compound & case & method & minimum H-bond length, surface O-H···N (H···acceptor distance) [Å] & largest Δd(Ti-N) on adsorption [Å] & largest Δd(Ti-C) on adsorption [Å] & largest Δd(C-N) on adsorption [Å] \\
\hline
TiCp(NMe2)3 adsorbed on α-cristobalite SiO2(101) with 4.9 single silanols per nm² & coverage 0.61 per nm², intact & r2SCAN+rVV10 & 1.78 & 0.051 & -0.028 & 0.010 \\